- GaSbO$_3$ (R-3, #148), at a temperature of 600 K: r2SCAN+rVV10 third- to second-order force ratio F$_3$/F$_2$ in percent at classical thermal displacements 22, percent of heat-carrying phonon scattering due to four-phonon processes 7, off-diagonal contribution to lattice thermal conductivity in percent 4
- CuAlF$_6$ (R-3, #148), at a temperature of 600 K: r²SCAN third- to second-order force ratio F$_3$/F$_2$ in percent at classical thermal displacements 23, percent of heat-carrying phonon scattering due to four-phonon processes 10, off-diagonal contribution to lattice thermal conductivity in percent 7
- ZnInAlTeSe$_3$ (P1, #1), at a temperature of 600 K: r2SCAN+rVV10 third- to second-order force ratio F$_3$/F$_2$ in percent at classical thermal displacements 26, percent of heat-carrying phonon scattering due to four-phonon processes 15, off-diagonal contribution to lattice thermal conductivity in percent 3
- FeSc(AsO$_4$)$_2$ (I-4m2, #119), at a temperature of 600 K: r2SCAN+U third- to second-order force ratio F$_3$/F$_2$ in percent at classical thermal displacements 21, percent of heat-carrying phonon scattering due to four-phonon processes 22, off-diagonal contribution to lattice thermal conductivity in percent 42
- CoGeTeO$_6$ (P-31c, #163), at a temperature of 600 K: r2SCAN+U third- to second-order force ratio F$_3$/F$_2$ in percent at classical thermal displacements 16, percent of heat-carrying phonon scattering due to four-phonon processes 8, off-diagonal contribution to lattice thermal conductivity in percent 7
- BaTm$_2$O$_4$ (Pnma, #62), at a temperature of 300 K: r²SCAN third- to second-order force ratio F$_3$/F$_2$ in percent at classical thermal displacements 15, percent of heat-carrying phonon scattering due to four-phonon processes 4, off-diagonal contribution to lattice thermal conductivity in percent 6
- Li$_2$MgGeO$_4$ (Pmn2$_1$, #31), at a temperature of 300 K: r²SCAN third- to second-order force ratio F$_3$/F$_2$ in percent at classical thermal displacements 18, percent of heat-carrying phonon scattering due to four-phonon processes 4, off-diagonal contribution to lattice thermal conductivity in percent 2
- IrPTe (P2$_1$3, #198), at a temperature of 300 K: r²SCAN third- to second-order force ratio F$_3$/F$_2$ in percent at classical thermal displacements 10, percent of heat-carrying phonon scattering due to four-phonon processes 5, off-diagonal contribution to lattice thermal conductivity in percent 0.00
- KCr$_3$S$_5$ (C2/m, #12), at a temperature of 600 K: r²SCAN third- to second-order force ratio F$_3$/F$_2$ in percent at classical thermal displacements 23, percent of heat-carrying phonon scattering due to four-phonon processes 21, off-diagonal contribution to lattice thermal conductivity in percent 11
- CoInGaO$_4$ (Imma, #74), at a temperature of 300 K: r2SCAN+U third- to second-order force ratio F$_3$/F$_2$ in percent at classical thermal displacements 17, percent of heat-carrying phonon scattering due to four-phonon processes 5, off-diagonal contribution to lattice thermal conductivity in percent 2
- TiFeRuGe (F-43m, #216), at a temperature of 300 K: r²SCAN third- to second-order force ratio F$_3$/F$_2$ in percent at classical thermal displacements 11, percent of heat-carrying phonon scattering due to four-phonon processes 7, off-diagonal contribution to lattice thermal conductivity in percent 0.00
- MnGaAlSe4 (I-4), at 300 K: r2SCAN+rVV10 third- to second-order force ratio F$_3$/F$_2$ in percent at classical thermal displacements 18, percent of heat-carrying phonon scattering due to four-phonon processes 8, off-diagonal contribution to lattice thermal conductivity in percent 1
- BiPtSbO6 (P-31c, no. 163), evaluated at temperature T = 300 K: r²SCAN third- to second-order force ratio F$_3$/F$_2$ in percent at classical thermal displacements 13, percent of heat-carrying phonon scattering due to four-phonon processes 8, off-diagonal contribution to lattice thermal conductivity in percent 4
- Co$_5$PtS$_8$ (F-43m, #216), at a temperature of 600 K: r²SCAN third- to second-order force ratio F$_3$/F$_2$ in percent at classical thermal displacements 24, percent of heat-carrying phonon scattering due to four-phonon processes 8, off-diagonal contribution to lattice thermal conductivity in percent 6
- DyCoO$_3$ (Pnma, #62), at a temperature of 300 K: r2SCAN+U third- to second-order force ratio F$_3$/F$_2$ in percent at classical thermal displacements 14, percent of heat-carrying phonon scattering due to four-phonon processes 5, off-diagonal contribution to lattice thermal conductivity in percent 4
- Lu$_2$Co(SO$_4$)$_2$(TeO$_3$)$_2$ (P-1, #2), at a temperature of 300 K: r2SCAN+U third- to second-order force ratio F$_3$/F$_2$ in percent at classical thermal displacements 14, percent of heat-carrying phonon scattering due to four-phonon processes 14, off-diagonal contribution to lattice thermal conductivity in percent 11
- Ga$_2$TeSe$_2$ (Cc, #9), at a temperature of 300 K: r2SCAN+rVV10 third- to second-order force ratio F$_3$/F$_2$ in percent at classical thermal displacements 18, percent of heat-carrying phonon scattering due to four-phonon processes 21, off-diagonal contribution to lattice thermal conductivity in percent 2
- Cu$_2$MgO$_4$ (I4$_1$/a, #88), at a temperature of 300 K: r²SCAN third- to second-order force ratio F$_3$/F$_2$ in percent at classical thermal displacements 14, percent of heat-carrying phonon scattering due to four-phonon processes 13, off-diagonal contribution to lattice thermal conductivity in percent 7
- MgMnVF6 (P42nm), at 300 K: r2SCAN+U third- to second-order force ratio F$_3$/F$_2$ in percent at classical thermal displacements 21, percent of heat-carrying phonon scattering due to four-phonon processes 10, off-diagonal contribution to lattice thermal conductivity in percent 8
- NaBa$_3$TaO$_6$ (R-3c, #167), at a temperature of 300 K: r²SCAN third- to second-order force ratio F$_3$/F$_2$ in percent at classical thermal displacements 18, percent of heat-carrying phonon scattering due to four-phonon processes 6, off-diagonal contribution to lattice thermal conductivity in percent 10
- SrTaO$_3$ (Pnma, #62), at a temperature of 300 K: r²SCAN third- to second-order force ratio F$_3$/F$_2$ in percent at classical thermal displacements 14, percent of heat-carrying phonon scattering due to four-phonon processes 17, off-diagonal contribution to lattice thermal conductivity in percent 9
- ordered Ge$_{0.5}$Si$_{0.5}$O$_2$ (P3$_1$21, #152), at a temperature of 600 K: r²SCAN third- to second-order force ratio F$_3$/F$_2$ in percent at classical thermal displacements 20, percent of heat-carrying phonon scattering due to four-phonon processes 36, off-diagonal contribution to lattice thermal conductivity in percent 23
- SrAcAl$_3$O$_7$ (Cmm2, #35), at a temperature of 600 K: r²SCAN third- to second-order force ratio F$_3$/F$_2$ in percent at classical thermal displacements 21, percent of heat-carrying phonon scattering due to four-phonon processes 17, off-diagonal contribution to lattice thermal conductivity in percent 32
- V3Rh (Pm-3n), at 600 K: r²SCAN third- to second-order force ratio F$_3$/F$_2$ in percent at classical thermal displacements 14, percent of heat-carrying phonon scattering due to four-phonon processes 15, off-diagonal contribution to lattice thermal conductivity in percent 1
- Rb$_3$Cu$_2$Cl$_7$ (Ccce, #68), at a temperature of 300 K: r2SCAN+rVV10 third- to second-order force ratio F$_3$/F$_2$ in percent at classical thermal displacements 26, percent of heat-carrying phonon scattering due to four-phonon processes 17, off-diagonal contribution to lattice thermal conductivity in percent 29
- BaHfN2 (P4/nmm), at 600 K: r²SCAN third- to second-order force ratio F$_3$/F$_2$ in percent at classical thermal displacements 20, percent of heat-carrying phonon scattering due to four-phonon processes 18, off-diagonal contribution to lattice thermal conductivity in percent 9
- FeTaTe$_3$ (P2$_1$/m, #11), at a temperature of 600 K: r2SCAN+rVV10 third- to second-order force ratio F$_3$/F$_2$ in percent at classical thermal displacements 26, percent of heat-carrying phonon scattering due to four-phonon processes 7, off-diagonal contribution to lattice thermal conductivity in percent 3
- Mn$_2$GeS$_4$ (Pnma, #62), at a temperature of 300 K: r²SCAN third- to second-order force ratio F$_3$/F$_2$ in percent at classical thermal displacements 19, percent of heat-carrying phonon scattering due to four-phonon processes 9, off-diagonal contribution to lattice thermal conductivity in percent 13
- Sr$_2$GdBiO$_6$ (P2$_1$/c, #14), at a temperature of 600 K: r²SCAN third- to second-order force ratio F$_3$/F$_2$ in percent at classical thermal displacements 23, percent of heat-carrying phonon scattering due to four-phonon processes 19, off-diagonal contribution to lattice thermal conductivity in percent 31
- CuAlCr$_4$S$_8$ (F-43m, #216), at a temperature of 600 K: r²SCAN third- to second-order force ratio F$_3$/F$_2$ in percent at classical thermal displacements 23, percent of heat-carrying phonon scattering due to four-phonon processes 12, off-diagonal contribution to lattice thermal conductivity in percent 4
- Sc$_2$Te$_3$ (R-3, #148), at a temperature of 600 K: r2SCAN+rVV10 third- to second-order force ratio F$_3$/F$_2$ in percent at classical thermal displacements 27, percent of heat-carrying phonon scattering due to four-phonon processes 9, off-diagonal contribution to lattice thermal conductivity in percent 10
- Ba7Sn(BO3)6 (R-3), at 300 K: r²SCAN third- to second-order force ratio F$_3$/F$_2$ in percent at classical thermal displacements 14, percent of heat-carrying phonon scattering due to four-phonon processes 13, off-diagonal contribution to lattice thermal conductivity in percent 26